When the hexagonal Ni2Ga2Ge(10-12) surface (space group P6_3/mmc) is calculated with RPBE, the energy of adsorption of CH3 (GGA-RPBE) is 0.57 eV. We ran RPBE on the orthorhombic BaCaNi3Ge2(001) surface (space group Pmma) and found that its energy of adsorption of CH3 (GGA-RPBE) is 0.38 eV.